DFT results

Au4C2N3F3 (space group P-62m); PBE+D3(BJ); calculated density: 7.994 g/cc; mean nearest-neighbour distance: 1.665 Å; lattice parameter a: 4.903 Å; average distance from the Au site to its 3 nearest neighbors: 2.359 Å
AuAg4 (space group Ccce, #68); r2SCAN; calculated density: 10.75 g/cc; mean nearest-neighbour distance: 2.728 Å; lattice parameter a: 5.527 Å; lattice constant b: 12.95 Å; lattice constant c: 5.425 Å; average distance from the Ag site to its 4 nearest neighbors: 2.777 Å
Pb6Ge5Sn (space group P3m1, #156); PBEsol; calculated density: 8.965 g/cc; mean nearest-neighbour distance: 2.878 Å; lattice parameter a: 3.386 Å; lattice constant c: 32.17 Å; average distance from the Pb site to its 4 nearest neighbors: 3.310 Å
Al5C3As (space group P6_3mc, #186); PBEsol; calculated density: 3.359 g/cc; mean nearest-neighbour distance: 2.050 Å; lattice parameter a: 3.440 Å; lattice constant c: 23.73 Å; average distance from the As site to its 4 nearest neighbors: 2.365 Å
rutile GeO2 (space group P42/mnm); PBEsol; calculated density: 6.144 g/cc; mean nearest-neighbour distance: 1.885 Å; lattice parameter a: 4.426 Å; lattice constant c: 2.887 Å; average distance from the Ge site to its 6 nearest neighbors: 1.896 Å; vs experiment: density 6.24 g/cm³ (tetragonal), a = 4.39, c = 2.86 Å (rutile)
NaLaSeTe (space group R3m, #160); PBE; calculated density: 4.791 g/cc; mean nearest-neighbour distance: 3.122 Å; lattice parameter a: 4.510 Å; lattice constant c: 21.75 Å; average distance from the La site to its 6 nearest neighbors: 3.130 Å
Hf3Ta2Al3 (space group P6_3/mcm, #193); PBEsol; calculated density: 11.03 g/cc; mean nearest-neighbour distance: 2.757 Å; lattice parameter a: 7.960 Å; lattice constant c: 5.370 Å; average distance from the Ta site to its 8 nearest neighbors: 2.752 Å
NbZn2 (space group Fd-3m, #227); PBE; calculated density: 8.211 g/cc; mean nearest-neighbour distance: 2.664 Å; lattice parameter a: 7.126 Å; average distance from the Nb site to its 16 nearest neighbors: 2.987 Å
AlBNP (space group R3m, #160); PBEsol; calculated density: 3.003 g/cc; mean nearest-neighbour distance: 1.765 Å; lattice parameter a: 3.159 Å; lattice constant c: 15.89 Å; average distance from the P site to its 3 nearest neighbors: 1.968 Å
ordered Mg0.2Zn0.8O (space group P3m1, #156), ordered P3m1 structure with 10% unlike-atom pairs; r2SCAN; calculated density: 5.119 g/cc; mean nearest-neighbour distance: 1.973 Å; lattice parameter a: 3.249 Å; lattice constant c: 25.96 Å
tantalum(V) oxide (space group Cmmm, #65), P2/m symmetry prior to optimization; PBEsol; calculated density: 7.584 g/cc; mean nearest-neighbour distance: 1.936 Å; lattice parameter a: 3.845 Å; lattice constant b: 13.02 Å; lattice constant c: 3.865 Å; smallest separation between any tantalum atom and another atom: 1.903 Å; vs experiment: Ta2O5 (β, orthorhombic): density 8.18 g/cm³
ZnHgAsBr (space group P3m1); PBE; calculated density: 6.074 g/cc; mean nearest-neighbour distance: 2.587 Å; lattice parameter a: 4.253 Å; lattice constant c: 7.343 Å; average distance from the Zn site to its 4 nearest neighbors: 2.571 Å